sodium ruthenium iridium silicide (Na₄RuIr₃Si₄) (P4̄2m, tetragonal) was studied in r²SCANh, where its calculated VBM–CBM gap equals 0.00 eV.
Within DFT (r2SCAN), intermetallic TiAu₂Al₅ (Pmma, orthorhombic) is found to have a shear modulus of elasticity of 39 GPa and an E-modulus of 105 GPa.
intermetallic V₃Ag (P4/nmm, tetragonal) was studied in DFT (r2SCAN), where its volume per atom equals 14.7 Å³/atom.
intermetallic Sc₅CoGa₂ (Pbam, orthorhombic) was studied in DFT (r2SCAN) (remark: the magnetic order is undecided), where its largest atom-resolved magnetic moment equals 1.34 μ_B, its saturation magnetic polarisation Js equals 0.00 T, its absolute spin polarisation at the Fermi level equals 0.00 % and its E(lowest non-FM order) − E(FM) equals -3 meV per magnetic atom.